MACE-MPA-0+D3(BJ) (machine-learned potential) gives ordered Hf₀.₂₅Zr₀.₅Ti₀.₂₅O₂ (I4̄) a volume of 11.2 Å³ per atom. PBE+D3(BJ) predicts that a sheet of bismuth selenide has a calculated band gap of 0.89 eV. HSEsol gives a neutral Mn-site vacancy (VMn) in LiMn₂InTe₄ (I4̄2m) (32-atom cell) (remark: doubtful: the step to a band edge, which was taken from another method's bands, may not hold here) a calculated gap between filled and empty levels of 0.156 eV. PBE predicts that Pt2GeSi (Pmn21) (remark: doubtful: it includes the strain energy of another functional's geometry) has a formation energy of -0.55 eV per atom. r2SCAN predicts that gallane (Fd3̄m) has a formation energy of 0.22 eV per atom. PBE predicts that ordered Hf₀.₅Zr₀.₅ (P3̄m1) has a density of states within about 0.4 eV of the Fermi level of 0.953 states/eV per atom. PBE gives ZrSn3O8 (I-42m) a volume of 11.9 Å³ per atom. PBEsol predicts that chalcopyrite magnesium germanium phosphide(110) (8.2 Å film) has an ionization energy of 5.42 eV. PBE+D3(BJ) predicts that niobium tetrachloride (C2/m) has a formation energy of -1.42 eV per atom. Experimentally, NbCl4 (C2/m) has a formation enthalpy of -694.5 kJ/mol (298 K). PBE predicts that NaLiMnTa₃O₈ (R3m) (remark: doubtful: it includes the strain energy of another functional's geometry) has a formation energy of -2.24 eV per atom. PBE predicts that a neutral B interstitial in Mg3ZnIn2 (P-62m) (36-atom cell) has a density of states within about 0.4 eV of the Fermi level of 0.401 states/eV per atom. revPBE predicts that WTiO₄ (Cmmm) (remark: doubtful: the average over energy may be far from the value at the Fermi level itself, and can even change the other way) has a density of states within about 0.4 eV of the Fermi level of 0.546 states/eV per atom. r2SCAN gives the (110) surface of RuIrGeSi (P4mm) (6.2 Å film) a surface energy of 1.34 J/m². PBE predicts that titanium dioxide(001) (Pnma) (13.6 Å film) has a surface energy of 0.73 J/m². Measurements on TiO2 (rutile, P42/mnm) find a mean surface energy of 2.2 J/m² (calorimetry). PBE predicts that B2 nickel monoaluminide (Pm3̄m) has a density of states within about 0.2 eV of the Fermi level of 0.425 states/eV per atom and a mean Fermi velocity of 7.260 10⁵ m/s. LDA gives a (11-20) film of ZrWC₂ (about 9 Å thick (on the ordered crystal's own axes), with Mo for the outermost W) a calculated band gap of 0.00 eV. PBEsol gives a (110) film of CoNiSi2 (about 9 Å thick ({110} on the underlying tetragonal axes), with Au for the outermost Co) a density of states within about 0.2 eV of the Fermi level of 0.280 states/eV per atom. PET-OMAD-S (machine-learned potential) gives HfGeSi₄N₈ (R3m) an elastic Debye temperature of 850.3 K. PBE gives ordered Sc₀.₄In₀.₄Al₀.₂N (Imm2) a lattice constant a of 3.192 Å, a lattice constant b of 4.556 Å, a lattice constant c of 15.95 Å, a density of 5.964 g/cm³, a mean distance to the nearest neighbour of 2.206 Å and a mean distance from Sc to its 6 nearest neighbours of 2.250 Å. PBEsol gives Hg substituting for In in CdInAlO4 (R3m) (under +1.5% of biaxial strain in the (0001) plane (on the ordered crystal's own axes), 1 in 4) a net spin moment of the cell of 0.999 μB and a largest spin moment on one atom of 0.152 μB. PBEsol predicts that Se substituting for Sb in InAlNSb (R3m) (1 in 7) has a density of states within about 0.4 eV of the Fermi level of 0.235 states/eV per atom. EAM (force field) predicts that L10 NiAu(110) (6.3 Å film) has a surface energy of 1.30 J/m². PBEsol gives ZrTaNb₂N₄(112̄0) (P3m1) (7.5 Å film) a surface energy of 2.83 J/m². rSCAN gives Sn at the Ga position (SnGa) in GaBP₂ (P4̄m2) (1 in 8) (remark: doubtful: it includes the strain energy of another functional's geometry) a substitution energy of 2.36 eV. PET-OMat-S (machine-learned potential) gives a neutral As-on-Al antisite (next to 4 As) in Al3PAs2 (I-4m2) (54-atom cell, from the pure elements) a formation energy of 2.07 eV. LDA gives hexagonal germanium dioxide(0001) (11.3 Å film) a surface energy of 1.13 J/m². PBEsol gives ZrTi₂N₂O(110) (I4mm) (6.6 Å film) a work function of 2.39 eV. PBE gives a (110) film of RuIr (about 8 Å thick ({100} on the underlying cubic axes), with Ge for the outermost Ir) a work function of 4.30 eV. r2SCAN gives the (010) surface of PtPdSi2 (Pmc21) (6.0 Å film) a surface energy of 2.03 J/m². SCAN predicts that HfGeSn₄N₈ (Pm) (remark: doubtful) has a hole mass (harmonic mean over directions) of 1.637 m_e. PBEsol gives a neutral Nb-site vacancy (VNb) in ZrNbC₂ (R3̄m) (28-atom cell) a density of states within about 0.4 eV of the Fermi level of 0.287 states/eV per atom. PBE0 gives a neutral O-site vacancy (VO) (site 1 of 2) in ordered Hf₀.₅Zr₀.₅SiO₄ (I4̄m2) (36-atom cell) a calculated widest gap near the Fermi level of 4.705 eV and a calculated gap between filled and empty levels of 4.705 eV.